Relaxed structures from a DFT study of the aqueous cleavage of the Si-N bond of Si(NH2)F2-NHSiH3 (a cluster model of silicon nitride) by water (helped by NH3); 3 further explicit waters

They can include metastable forms and fragments. Learned potentials proposed many of the starting structures.

The reactants' complex (2 F, 17 H, 3 N, 4 O and 2 Si atoms, singlet), relaxed in B3LYP-D4 in a continuum of water:
28
pbc="F F F"
N 1.431 0.716 2.374
Si -0.204 0.492 1.989
F -1.213 0.636 3.239
F -0.602 1.773 1.091
N -0.518 -0.984 1.253
Si -1.831 -2.115 1.392
O 1.163 -1.62 -1.112
N -2.473 0.762 -1.389
O -0.077 0.209 -2.641
O 2.889 0.309 -0.128
O 1.685 2.195 -1.712
H 1.744 1.645 2.657
H 1.888 0.005 2.946
H 0.147 -1.238 0.504
H -1.297 -3.488 1.568
H -2.658 -1.742 2.562
H -2.682 -2.11 0.174
H 1.377 -2.429 -1.6
H 0.678 -1.025 -1.75
H -2.282 1.316 -0.551
H -3.137 1.296 -1.954
H -2.961 -0.081 -1.08
H -0.957 0.412 -2.199
H 0.507 0.963 -2.399
H 2.466 0.472 0.745
H 2.394 -0.464 -0.485
H 2.328 2.529 -2.355
H 2.194 1.566 -1.139

The products' complex (2 F, 17 H, 3 N, 4 O and 2 Si atoms, singlet), relaxed in B3LYP-D4 in a continuum of water:
28
pbc="F F F"
N -0.774 -0.269 -1
Si 0.063 0.504 -2.535
F 0.769 1.197 -3.915
F -1.436 0.737 -3.167
N 1.263 -0.773 1.097
Si 2.862 -1.072 0.498
O 0.671 1.691 -1.532
N -2.127 -1.213 2.353
O 0.798 -0.967 -2.782
O -2.306 1.217 1.138
O 0.271 2.255 1.202
H -2.888 -1.477 2.984
H -1.317 -1.101 -1.247
H 0.881 -1.452 1.757
H 3.186 -0.013 -0.487
H 2.872 -2.402 -0.159
H 3.932 -1.075 1.536
H 1.208 2.362 -1.978
H -2.297 0.334 1.631
H 1.064 0.173 1.437
H -1.262 -1.273 2.896
H -2.073 -1.942 1.638
H -0.069 -0.563 -0.289
H -0.662 1.95 1.269
H -1.418 0.371 -0.515
H -3.078 1.701 1.465
H 1.384 -1.001 -3.552
H 0.483 2.103 0.257

An intermediate (2 F, 17 H, 3 N, 4 O and 2 Si atoms, singlet), relaxed in B3LYP-D4 in a continuum of water:
28
pbc="F F F"
N 2.123 -0.265 -0.031
Si 0.944 0.506 1.355
F 2.309 0.624 2.275
F 0.037 1.229 2.604
N 0.508 1.774 0.272
Si -0.599 3.064 0.598
O 0.109 -0.914 1.505
N 0.425 -3.048 -0.093
O -2.526 -0.594 0.884
O 0.495 -0.858 -2.389
O -2.048 -0.027 -1.758
H 2.873 0.385 -0.286
H 2.588 -1.121 0.286
H -2.859 0.193 1.342
H -0.128 3.988 1.661
H -1.956 2.594 0.979
H -0.725 3.845 -0.662
H 0.852 1.742 -0.686
H -1.595 -0.701 1.205
H -2.134 0.932 -1.867
H 1.258 -3.625 0.047
H 0.29 -1.715 0.902
H 1.612 -0.497 -0.903
H 0.444 -2.723 -1.063
H 0.747 -0.388 -3.198
H -0.415 -0.533 -2.175
H -0.382 -3.67 -0.001
H -2.246 -0.194 -0.802

An intermediate (2 F, 17 H, 3 N, 4 O and 2 Si atoms, singlet), relaxed in B3LYP-D4 in a continuum of water:
28
pbc="F F F"
N -0.263 -1.543 0.746
Si -0.162 -1.271 -0.983
F 0.733 -2.738 -1.191
F -1.023 0.248 -0.772
N -1.37 -1.766 -2.126
Si -2.757 -0.886 -2.641
O 1.169 -0.366 -1.536
N 1.648 0.04 2.163
O -0.245 2.532 0.504
O 2.321 1.636 -0.133
O -0.157 2.03 3.193
H -0.147 -2.509 1.051
H -1.074 -1.14 1.214
H -1.245 -2.688 -2.538
H -3.709 -0.569 -1.543
H -3.481 -1.741 -3.623
H -2.438 0.397 -3.324
H 2.172 0.601 1.468
H 1.901 -0.937 -1.812
H 1.064 0.688 2.731
H 2.292 -0.485 2.761
H 0.997 -0.619 1.639
H 0.712 2.435 0.301
H -0.631 1.742 0.069
H 1.939 0.935 -0.725
H 3.055 2.035 -0.622
H -0.291 2.257 2.237
H -1.009 1.68 3.493

An intermediate (2 F, 17 H, 3 N, 4 O and 2 Si atoms, singlet), relaxed in B3LYP-D4 in a continuum of water:
28
pbc="F F F"
N 1.399 1.612 0.852
Si -0.111 0.874 1.249
F 0.502 0.253 2.7
F -1.266 1.718 2.067
N -0.913 1.665 -0.407
Si -2.515 1.015 -0.904
O 0.701 0.987 -2.769
N -0.329 -2.819 2.121
O 3.004 -0.438 -0.463
O 0.603 -1.502 -1.607
O -0.59 -0.595 0.659
H 1.457 2.371 0.176
H 2.059 1.763 1.612
H -0.967 2.682 -0.281
H -3.186 2.066 -1.705
H -3.321 0.714 0.294
H -2.289 -0.181 -1.735
H 0.707 0.047 -2.468
H 1.622 1.277 -2.682
H -0.474 -1.418 1.257
H 0.648 -2.999 2.366
H -0.665 -3.648 1.625
H 2.471 0.267 -0.025
H 2.331 -0.967 -0.931
H 0.147 -2.267 -1.989
H 0.081 -1.234 -0.809
H -0.259 1.526 -1.205
H -0.848 -2.773 3.001

An intermediate (2 F, 17 H, 3 N, 4 O and 2 Si atoms, singlet), relaxed in B3LYP-D4 in a continuum of water:
28
pbc="F F F"
N 1.457 1.588 0.484
Si 0.126 0.62 1.017
F 0.903 0.196 2.462
F -1.108 1.354 1.83
N -0.936 1.37 -0.726
Si -1.74 2.955 -0.61
O 2.976 -0.101 -1.328
N 0.747 -2.879 1.789
O -2.643 -1.362 -0.386
O 0.713 -1.693 -1.88
O -0.179 -0.864 0.476
H 1.331 2.362 -0.163
H 2.145 1.84 1.192
H -0.288 1.314 -1.519
H -2.039 3.474 -1.966
H -0.829 3.892 0.082
H -2.996 2.769 0.144
H 2.261 -0.702 -1.633
H 2.51 0.486 -0.686
H 0.345 -1.995 1.239
H 0.326 -2.942 2.721
H 1.763 -2.794 1.896
H -1.714 -1.236 -0.041
H -2.538 -1.888 -1.192
H 0.161 -1.294 -2.568
H 0.334 -1.358 -1.015
H -1.63 0.633 -0.899
H 0.544 -3.744 1.279

An intermediate (2 F, 17 H, 3 N, 4 O and 2 Si atoms, singlet), relaxed in B3LYP-D4 in a continuum of water:
28
pbc="F F F"
N -0.187 2.952 -0.749
Si -0.1 0.98 -0.961
F 0.075 1.318 -2.644
F 1.606 1.083 -0.811
N -0.232 0.734 0.839
Si 1.051 1.041 1.953
O 0.146 -0.811 -1.365
N 1.984 -2.164 -0.14
O -1.816 0.867 -1.124
O -1.897 -2.536 -0.947
O -1.073 -1.862 1.539
H 0.718 3.354 -0.489
H -0.855 3.234 -0.027
H -1.135 1.052 1.194
H 1.689 2.384 1.83
H 2.133 0.031 1.85
H 0.492 0.962 3.332
H 0.916 -1.342 -0.858
H -2.778 -2.179 -1.135
H -0.745 -0.954 1.275
H 2.188 -3.052 -0.605
H 1.685 -2.385 0.812
H -0.474 3.41 -1.618
H -2.109 0.983 -2.038
H -0.668 -1.377 -1.305
H -1.75 -2.373 0.02
H 2.867 -1.654 -0.064
H -1.729 -1.696 2.233

An intermediate (2 F, 17 H, 3 N, 4 O and 2 Si atoms, singlet), relaxed in B3LYP-D4 in a continuum of water:
28
pbc="F F F"
N 0.979 1.341 -2.427
Si 0.261 1.184 -0.547
F -0.935 2.308 -1.125
F 1.326 2.507 -0.199
N -0.414 1.208 1.162
Si -2.042 1.652 1.511
O 1.563 0.048 -0.206
N 1.497 -2.6 -0.593
O -0.718 -0.16 -1.11
O -1.226 -2.431 0.233
O -0.076 -1.223 2.453
H 1.463 2.229 -2.58
H 0.235 1.279 -3.126
H 0.236 1.694 1.785
H -2.979 0.868 0.668
H -2.381 3.095 1.335
H -2.349 1.337 2.937
H 2.324 0.465 0.216
H -1.126 -1.58 -0.275
H -0.192 -0.344 1.97
H 0.514 -2.821 -0.326
H 2.148 -3.115 0.009
H 1.647 0.594 -2.63
H -1.534 0.15 -1.525
H 1.615 -1.547 -0.461
H -0.941 -2.163 1.136
H 1.662 -2.863 -1.569
H -0.557 -1.114 3.286

An intermediate (2 F, 17 H, 3 N, 4 O and 2 Si atoms, singlet), relaxed in B3LYP-D4 in a continuum of water:
28
pbc="F F F"
N 1.454 0.06 2.108
Si 1.09 0.075 0.195
F 2.7 -0.471 -0.068
F 1.69 1.697 0.173
N 0.875 0.186 -1.747
Si 1.07 1.775 -2.544
O -0.524 0.666 0.453
N -1.83 -0.66 -2.418
O 0.488 -1.54 0.233
O -2.435 -0.807 1.569
O -0.672 -1.465 3.575
H 0.733 -0.458 2.637
H 1.497 1.005 2.499
H 1.519 -0.492 -2.17
H 2.476 2.214 -2.459
H 0.706 1.595 -3.971
H 0.137 2.738 -1.928
H -0.576 1.622 0.573
H -2.161 -1.346 -1.736
H -1.389 -1.246 2.93
H -1.987 -1.065 -3.344
H -2.455 0.146 -2.343
H 2.354 -0.382 2.316
H 1.182 -2.196 0.092
H -1.758 -0.222 1.124
H -3.155 -0.213 1.828
H -0.09 -0.175 -1.977
H -0.941 -1.041 4.403

An intermediate (2 F, 17 H, 3 N, 4 O and 2 Si atoms, singlet), relaxed in B3LYP-D4 in a continuum of water:
28
pbc="F F F"
N -0.582 2.164 1.21
Si -0.55 0.131 1.197
F -0.695 -1.58 1.331
F -2.195 0.274 1.349
N 0.407 0.171 2.64
Si 0.94 -1.198 3.548
O 0.031 0.153 -0.307
N 0.365 -2.059 -1.638
O -1.027 -1.007 -3.947
O 2.212 1.56 -0.837
O -1.307 1.179 -2.32
H 0.355 2.561 1.09
H -1.14 2.508 0.424
H -1.163 -0.17 -3.43
H -0.169 -1.975 4.161
H 1.786 -0.677 4.656
H 1.768 -2.15 2.763
H 0.74 1.069 2.986
H -0.49 -0.748 -4.71
H -2.226 1.311 -2.041
H -0.066 -1.86 -2.563
H -0.104 -2.859 -1.204
H -0.98 2.578 2.058
H 1.356 -2.285 -1.762
H 1.379 1.039 -0.638
H 1.939 2.215 -1.496
H 0.246 -1.161 -1.014
H -0.832 0.818 -1.507
